Simulation summary

A carbon-on-nitrogen substitution (CN) in trigonal PNO [P3_2] (dopant: C, 11.1%) was studied in DFT-PBEsol, where its net magnetic moment of the simulation cell (spin only) equals 1 μB and its largest atomic spin magnetic moment equals 0.387 μB.
A germanium-on-sulfur substitution (GeS) (site 4 of 5) in monoclinic ZnS [Cm] (substitution level 1/20) was studied in DFT-PBEsol (remark: doubtful), where its net magnetic moment of the simulation cell (spin only) equals 0.222 μB and its largest atomic spin magnetic moment equals 0.048 μB.
Within SCAN, a neutral mercury vacancy defect (VHg) (site 1 of 2) in trigonal Hg2ZnSe3 [P3m1] (24 atoms per supercell) (remark: doubtful: the moment doesn't fit the electron count, so bands are partly filled on this k-mesh) is found to have a net magnetic moment of the simulation cell (spin only) of 0.778 μB and a largest atomic spin magnetic moment of 0.098 μB.
A bismuth-on-cadmium substitution (BiCd) in tetragonal Mg2CdZnS4 [I-42m] (substitution level 1/4) was studied in rev-vdW-DF2 (remark: doubtful), where its net magnetic moment of the simulation cell (spin only) equals 0.183 μB and its largest atomic spin magnetic moment equals 0.055 μB.